Sn₃TaO₈ (space group Immm, No. 71) by r2SCAN meta-GGA -> maximum atomic magnetic moment μ_max 0.28 μB, saturation magnetization 0.00 T, absolute spin polarisation at the Fermi level 0.00 %, min(E_non-FM) − EFM -14 meV per magnetic atom